Computed values

reaction Ni(EtCp)* + H* → Ni* + EtCpH* on Ni/Si-terminated NiSi(111), EtCpH: 1-ethylcyclopentadiene by optB88-vdW//rev-vdW-DF2 (remark: this method puts whole depositions too far uphill) => ΔEr (each adsorbed species calculated separately) 0.26 eV
In-Ga-Zn oxide (amorphous, 5:1:3 metal atomic ratio), Zn atom (neighbours O at 1.93, 1.95, 1.98 and 2.06 Å; nearest metal Zn at 2.88 Å), pristine, quenched model 3 by HSE06 ΔSCF on r²SCAN geometries (remark: not checked against measurements; a learned potential made the glass) => ΔBE(Zn 2p) relative to the Zn mean in the defect-free film -0.05 eV
SiHMe3 adsorbed on bare monoclinic ZrO2(-111), intact molecule, surface coverage 0.75 nm^-2 by ωB97M-V//r²SCAN+rVV10 (remark: not checked against measurements; at best metastable, as a reacted form is lower in r2SCAN+rVV10) => adsorption energy E_ads (negative = exothermic) -0.92 eV
NiAs-type CuSn [P63/mmc] by r2SCAN (remark: not checked against measurements) => Cu s contribution to the projected density of states at the Fermi level 5 %, Cu p contribution to the projected density of states at the Fermi level 6 %, percentage Cu d character of the projected density of states at the Fermi level 17 %, Sn s contribution to the projected density of states at the Fermi level 13 %, Sn p contribution to the projected density of states at the Fermi level 59 %
S substituting for Mo at the coincidence interface of tetragonal MoSi2(110) with two sheets of graphene, one solute atom in 0.71 nm², cells matched 4:13 at the surfaces, in-plane twist 13.9°, graphene strains 2.1% and 1.8% by r²SCAN+rVV10 (remark: not checked against measurements; an idealized interface, with no sites tried inside the graphene; the solute relaxes over 1 Å off that site) => solute segregation energy to the energetically preferred site from a substitutional site in bulk MoSi2 (negative if bound) -4.79 eV
N on O's site in amorphous InGaZnO4, at an O site originally bonded to Ga at 1.89 Å, Zn at 2.07 Å, In at 2.13 Å, Zn at 2.15 Å, Fermi level at the conduction band minimum, against ½N2 and ½O2 by HISS (remark: a learned potential made the glass; not checked against measurements, and a related check on crystals missed; a single hole may be bound too weakly; one site in one model) => defect formation energy, q = 0 4.78 eV
Ir(111) with one fcc-bound O atom per four top-layer Ir atoms (2×2 periodicity), surface Ir atom (bonded to O and 9 Ir, and to O of the adsorbate; 1.1 Å below the adsorbate-free surface's top heavy atom; one of 2 alike) beside intact adsorbed O2, areal coverage of 0.98 per square nanometer by r²SCAN+rVV10 => iridium–oxygen bond length 2.04 angstrom, smallest bonded Ir–Ir distance 2.59 angstrom, longest Ir–Ir bond length 2.91 angstrom, d(Ir–O_ads) 2.14 angstrom
fluorine substituting for oxygen in amorphous indium gallium zinc oxide (In:Ga:Zn = 4:1:1), on a threefold-coordinated O site with Ga (1.85, 1.87 Å) and In (2.13 Å) neighbors in the pristine host by HISS (remark: a learned potential made the glass; not checked against measurements; one site in one model; includes a lasting rearrangement of the glass) => transition level (1+/1-) below Ec -1.39 eV